Simulation summary

- NaSO2Br(010) surface (P2_1/m), slab thickness = 11.0 Å: LDA calculated direct band gap 1.515 eV
- Ga3NP2(010) surface (Imm2), slab thickness = 5.5 Å: mBEEF calculated bandgap 1.00 eV
- Ag2ClBr(010) surface (Fmm2), slab thickness = 5.9 Å: HSE06 VBM depth below vacuum 6.87 eV
- TaSn3S6Se2 (Pm): PET-MAD-S 1.6 (machine-learned potential) (remark: doubtful: it includes the strain energy of another functional's geometry) ΔEf -0.63 eV atom⁻¹
- Mn2FeB2(101) surface (P4/mbm), slab thickness = 5.1 Å: HISS calculated bandgap 0.00 eV
- silica (P2_1), Pd on the Si site (PdSi) (site 2 of 2), 1/16 substitution: SOGGA11-X calculated HOMO-LUMO gap 3.936 eV, cell spin magnetic moment 2 μB, max. atomic spin moment ms 0.825 μB
- Co2PtNi3Al6(100) surface (P2/m), slab thickness = 12.2 Å: AM05 density of electronic states g(E) within roughly 0.2 eV on either side of the Fermi level 0.574 states/eV per atom, max. atomic spin moment ms 0.002 μB
- RbNbCl6(11-20) surface (R-3m), slab thickness = 4.8 Å: r2SCAN VBM depth below vacuum 7.82 eV